Within GGA-PBE, Sr2F3Cl in R3m (remark: without LO-TO splitting) is found to have an ω<sub>max</sub>(Γ) of 313 cm^-1.
Within GGA-PBE, PtPdAuIn in Pmm2 (remark: without LO-TO splitting) is found to have an ω<sub>max</sub>(Γ) of 165 cm^-1.
Within PET-OMat-S (machine-learned potential), Co<sub>3</sub>NiSi<sub>2</sub> in P2<sub>1</sub>/m (remark: without LO-TO splitting) is found to have an ω<sub>max</sub>(Γ) of 409 cm^-1.
SnSb<sub>2</sub>S<sub>2</sub>Te<sub>2</sub> in R3m was studied in optB88-vdW (remark: without LO-TO splitting), where its ω<sub>max</sub>(Γ) equals 223 cm^-1.
Within GGA-PBE, TaNb3 in Fm-3m (remark: without LO-TO splitting) is found to have an ω<sub>max</sub>(Γ) of 204 cm^-1.
Within PET-OMat-S (machine-learned potential), Mo3CrN4 in P-3m1 (remark: without LO-TO splitting) is found to have an ω<sub>max</sub>(Γ) of 590 cm^-1.
AuNiSb<sub>2</sub> in P-3m1 was studied in GGA-PBE (remark: without LO-TO splitting), where its ω<sub>max</sub>(Γ) equals 186 cm^-1.
In<sub>6</sub>Se<sub>5</sub>S in Cm was studied in PET-OMat-S+D3(BJ) (machine-learned potential) (remark: without LO-TO splitting), where its ω<sub>max</sub>(Γ) equals 263 cm^-1.
Sc<sub>3</sub>InAlN<sub>5</sub> in Cm was studied in PET-MAD-S 1.6+D3(BJ) (machine-learned potential) (remark: without LO-TO splitting), where its ω<sub>max</sub>(Γ) equals 627 cm^-1.
In<sub>3</sub>PSb<sub>2</sub> in Imm2 was studied in PET-OMat-S (machine-learned potential) (remark: without LO-TO splitting), where its ω<sub>max</sub>(Γ) equals 284 cm^-1.
Within GGA-PBEsol, YGaPb in P-62m (remark: without LO-TO splitting) is found to have an ω<sub>max</sub>(Γ) of 166 cm^-1.
Within GGA-PBEsol, Hf<sub>3</sub>C<sub>2</sub>N in I4/mmm (remark: without LO-TO splitting) is found to have an ω<sub>max</sub>(Γ) of 635 cm^-1.
WMoSi<sub>4</sub> in Cmmm was studied in PET-MAD-S 1.6 (machine-learned potential) (remark: without LO-TO splitting), where its ω<sub>max</sub>(Γ) equals 436 cm^-1.
TiNiGe<sub>2</sub> in Pmn2<sub>1</sub> was studied in GGA-PBE (remark: without LO-TO splitting), where its ω<sub>max</sub>(Γ) equals 302 cm^-1.
WRuO<sub>4</sub> in Cmmm was studied in PW91 (remark: without LO-TO splitting), where its ω<sub>max</sub>(Γ) equals 746 cm^-1.
Ir<sub>2</sub>Pd<sub>3</sub> in Immm was studied in PET-OMat-S (machine-learned potential) (remark: without LO-TO splitting), where its ω<sub>max</sub>(Γ) equals 202 cm^-1.